Within PBEsol, the (100) surface of AgHg2AlSe4 (space group I-42m) (9.0 Å film) is found to have an E_surf of 0.33 J m-2.
The (1 1 0) surface of PdCu₂Al (space group F4̄3m) (slab thickness = 4.2 Å) was studied in vdW-DF-cx (remark: doubtful: it includes the strain energy of another functional's geometry), where its E_surf equals 1.91 J m-2.
The (1 1 0) surface of SrAg₂Al₂ (space group P4/nmm) (slab thickness = 4.4 Å) was studied in PET-OMat-S (machine-learned potential), where its E_surf equals 0.72 J m-2.
The (1 0 0) surface of ordered ZnS₀.₂₅Te₀.₇₅ (space group I4̄2m) (slab thickness = 5.9 Å) was studied in HSE06, where its E_surf equals 0.26 J m-2.